Simulation summary

compound & symmetry & case & theory & remark & result \\
\hline
ordered W$_{0.25}$Mo$_{0.75}$S$_{0.5}$Te$_{1.5}$ & Imm2 & ε$_{biax}$ = +1.5% in the (010) plane & r²SCAN+rVV10 & doubtful: two programs disagree under rev-vdW-DF2 & strain energy 5.613 meV per atom \\
RePd2Co & I4/mmm & - & DFT-HSE06 & - & calculated band gap E$_{g}$ 0.00 eV \\